DFT results

formula & symmetry & method & result \\
\hline
C4H11GaN2S2 & P21/c & r2SCAN+rVV10 & a-axis hole mass mh,a 2.0 m_e; hole eff. mass (b direction) 32 m_e; hole effective mass perpendicular to the ab plane 40 m_e \\
HfNp3Na3S8 & R-3m & r2SCAN & m* of holes parallel to the (001) plane 0.80 m_e \\
C8H4F6N4Zn & P64 & r2SCAN+rVV10 & m* of holes parallel to the (001) plane 12 m_e \\
Li5NBr2 & Immm & r2SCAN & a-axis hole mass mh,a 2.7 m_e; hole eff. mass (b direction) 29 m_e; mh* along c 38 m_e \\
Au2CaF12 & P-4m2 & r2SCAN+rVV10 & m* of holes parallel to the (001) plane 5.5 m_e; mh* along c 3.3 m_e \\
KGaS2 & C2/c & r2SCAN & a-axis hole mass mh,a 1.4 m_e; hole eff. mass (b direction) 1.4 m_e \\
SiBCNH3Cl5 & P21/m & r2SCAN+rVV10 & hole band mass in a direction inclined at 4° to [100] 1.8 m_e; hole eff. mass (b direction) 5.3 m_e; hole effective mass at 4° from the c* axis 28 m_e \\
C12H21NO3S & P21 & r2SCAN+rVV10 & hole band mass in a direction inclined at 26° to [100] 3.2 m_e; mh* at 3° from [101] 6.4 m_e; hole eff. mass (b direction) 14 m_e \\
CoAg2I4 & I-42m & r2SCAN+U+rVV10 & m* of holes parallel to the (001) plane 1.4 m_e; mh* along c 4.9 m_e \\
AgRuF6 & P-31c & r2SCAN & m* of holes parallel to the (001) plane 18 m_e; mh* along c 14 m_e \\
MnGe2I6 & P-31m & r2SCAN+U+rVV10 & m* of holes parallel to the (001) plane 1.1 m_e; mh* along c 1.5 m_e \\
C13H16AgClN2 & P-1 & r2SCAN+rVV10 & effective hole mass along a direction tilted 13° from the normal to the b–c plane 9.1 m_e; mh* (13° from b) 18 m_e; hole effective mass at 10° from the c* axis 38 m_e \\
C6H2Br2ClF & P2_1/c & r2SCAN+rVV10 & a-axis hole mass mh,a 1.8 m_e; hole effective mass perpendicular to the ab plane 18 m_e \\
ZnMg2BN3 & P6_3/mmc & r2SCAN & m* of holes parallel to the (001) plane 0.54 m_e \\
Ag2RbFrTe2 & P-3m1 & r2SCAN+rVV10 & m* of holes parallel to the (001) plane 0.26 m_e; mh* along c 6.1 m_e \\
lithium thioantimonate (Li3SbS4) & I-42m & r2SCAN & m* of holes parallel to the (001) plane 2.0 m_e; mh* along c 1.6 m_e \\
TlFrI2 & R-3m & r2SCAN+rVV10 & m* of holes parallel to the (001) plane 1.7 m_e; mh* along c 2.6 m_e \\
cobalt(II) arsenate (Co3(AsO4)2) & P2_1/c & r2SCAN+U & hole eff. mass (b direction) 13 m_e; mh* at 23° from [10−1] 20 m_e \\
Sr5As3H & P6_3/mcm & r2SCAN+rVV10 & m* of holes parallel to the (001) plane 0.40 m_e; mh* along c 0.17 m_e \\
LaBa2SbO6 & C2/m & r2SCAN & hole effective mass at 11° from the c* axis 4.4 m_e; hole band mass in a direction inclined at 11° to [100] 4.7 m_e; hole eff. mass (b direction) 5.4 m_e \\
Lu3AuO6 & P-1 & r2SCAN & mh* (2° from b) 0.83 m_e; hole band mass in a direction inclined at 4° to [100] 6.2 m_e; hole effective mass perpendicular to the ab plane 9.9 m_e \\
CuFeAlO4 & C2221 & r2SCAN+U & hole eff. mass (b direction) 3.8 m_e; a-axis hole mass mh,a 7.7 m_e; mh* along c 11 m_e \\
WCoZn2O6 & R3 & r2SCAN+U & m* of holes parallel to the (001) plane 3.0 m_e; mh* along c 7.7 m_e \\
Ru2NiBa3O9 & P-3m1 & r2SCAN+U & m* of holes parallel to the (001) plane 3.4 m_e; mh* along c 30 m_e \\